Within HSE06, ordered In<sub>2</sub>S<sub>1.5</sub>Se<sub>1.5</sub>(100) surface (C2) (9.8 Å film) is found to have an electron affinity χ of 4.77 eV.

Within HSE06, Zn<sub>2</sub>Cd<sub>2</sub>S<sub>3</sub>Se(11-20) surface (R3m) (4.0 Å film) is found to have an electron affinity χ of 3.34 eV.

The V<sub>O</sub><sup>×</sup> defect (site 4 of 6) in a sheet of HBiSe<sub>2</sub>O<sub>6</sub> (30-atom cell) was studied in HISS (remark: doubtful), where its electron affinity χ equals 2.08 eV.

CdSiPAs(010) surface (Cc) (4.1 Å film) was studied in PBEsol+D3, where its electron affinity χ equals 4.43 eV.

Cd<sub>2</sub>Mg<sub>2</sub>S<sub>3</sub>Te(11-20) surface (R3m) (8.4 Å film) was studied in r2SCAN, where its electron affinity χ equals 3.77 eV.

Within BEEF-vdW, the (001) surface plane of lead(IV) oxide (PbO<sub>2</sub>) (Pnma) (14.1 Å film) (remark: doubtful: the cells may differ in a second way, such as a distortion that only some of them made, so their differences needn't come from the stated change) is found to have an electron affinity χ of 8.00 eV.

Within HSEsol, the (010) surface of KTlCdSnTe4 (I222) (12.6 Å film) is found to have an electron affinity χ of 4.05 eV.

The (100) surface plane of zinc metasilicate (ZnSiO<sub>3</sub>) (Pnma) (9.8 Å film) was studied in HISS, where its electron affinity χ equals 2.70 eV.